ZrFeGa5 in P4/mmm by PBEsol => density of electronic states g(E) within roughly 0.4 eV on either side of the Fermi level 0.400 states/eV per atom
L12 TiAl3 in Pm-3m, Pd substituting for Ti, 1 in 8 by MVS => density of electronic states g(E) within roughly 0.4 eV on either side of the Fermi level 0.436 states/eV per atom
AlMg3Zn8 in Cm, neutral antisite Al on the Mg sublattice (next to 1 Al, 3 Mg and 12 Zn), periodic cell with 36 atoms by HSE06 => density of electronic states g(E) within roughly 0.4 eV on either side of the Fermi level 0.256 states/eV per atom
GeHfMo in Pnma by WC => density of electronic states g(E) within roughly 0.4 eV on either side of the Fermi level 0.464 states/eV per atom
Au2RhSc in I-4m2, Pd on the Au site (site 2 of 2), substitution level 1/16 by r2SCAN+SOC => density of electronic states g(E) within roughly 0.4 eV on either side of the Fermi level 0.481 states/eV per atom
Hf2Ir2La in I4/mmm by LDA => density of electronic states g(E) within roughly 0.4 eV on either side of the Fermi level 0.794 states/eV per atom
C6CrTa3Ti2 in C2/m by vdW-DF-cx => density of electronic states g(E) within roughly 0.4 eV on either side of the Fermi level 0.356 states/eV per atom, spin polarisation in the vicinity of the Fermi level 10.90 %, largest local magnetic moment (spin contribution) 1.559 μ_B
PdV7 in I4/mmm by HSE06 => density of electronic states g(E) within roughly 0.4 eV on either side of the Fermi level 0.659 states/eV per atom
AsSe3Y4 in Pm-3m, neutral As monovacancy, periodic cell with 32 atoms by r2SCAN => density of electronic states g(E) within roughly 0.4 eV on either side of the Fermi level 0.478 states/eV per atom
Co3Si in P63/mmc, Ru substituting for Si, 1 in 6 by PBEsol => density of electronic states g(E) within roughly 0.4 eV on either side of the Fermi level 1.371 states/eV per atom
Sb4Se3 in C2/m, Cl on the Se site (site 3 of 3), substitution level 1/18 by rev-vdW-DF2 => density of electronic states g(E) within roughly 0.4 eV on either side of the Fermi level 0.236 states/eV per atom
Zr6N2O in Pnnm by vdW-DF2 => density of electronic states g(E) within roughly 0.4 eV on either side of the Fermi level 0.721 states/eV per atom